[HSE06] wurtzite AlN, cobalt in an interstitial position (Co_{i}) (remark: a lower state may be missing; this method missed its lab check on levels): emission bandwidth at 300 K for electron capture by a center of charge +2 = 0.64 eV